Calculated properties

a free-standing (101) film of 12 cation layers cut from polar orthorhombic (Pca21) Hf0.5Zr0.5O2 (polar axis c, Hf and Zr in alternate planes, bare) was studied in r2SCAN+rVV10 (remark: not checked against measurements; it may have no barrier to the lower form; only metastable), where its mean bond length of O bound to 2 cations (at the polarization's negative face) equals 1.99 Å, its mean Bader charge of O bound to 2 cations (at the polarization's negative face) equals -1.24 e, its mean bond length of O bound to 3 cations (at the polarization's negative face) equals 2.14 Å and its mean Bader charge of O bound to 3 cations (at the polarization's negative face) equals -1.31 e.

Within r2SCAN+rVV10, a freestanding (111)-oriented nonpolar Pbcn HfO2 thin film with a thickness of 4 cation layers (orientation given in the axes of a 4.9 × 5.7 × 5.2 Å cell, both faces clean) (remark: not checked against measurements; it may have no barrier to the lower form; only metastable) is found to have a mean bond length of O bound to 2 cations (at the surface) of 1.98 Å, a mean Bader charge of O bound to 2 cations (at the surface) of -1.26 e, a mean bond length of O bound to 3 cations (at the surface) of 2.12 Å and a mean Bader charge of O bound to 3 cations (at the surface) of -1.35 e.

Within r2SCAN+rVV10, a free-standing (-111) slab of monoclinic (P21/c) ZrO2 with 3 cation layers (uncovered surfaces) (remark: not checked against measurements) is found to have a mean bond length of O bound to 2 cations (at the surface) of 1.98 Å, a mean Bader charge of O bound to 2 cations (at the surface) of -1.21 e, a mean bond length of O bound to 3 cations (at the surface) of 2.15 Å, a mean Bader charge of O bound to 3 cations (at the surface) of -1.34 e, a mean bond length of O bound to 4 cations (at the surface) of 2.20 Å and a mean Bader charge of O bound to 4 cations (at the surface) of -1.36 e.

Within r2SCAN+rVV10, an unsupported ultrathin film of rutile-phase TiO2 (P42/mnm) consisting of 9 cation planes parallel to (001) (uncovered surfaces) (remark: not checked against measurements) is found to have a mean bond length of O bound to 2 cations (at the surface) of 1.87 Å and a mean Bader charge of O bound to 2 cations (at the surface) of -1.14 e.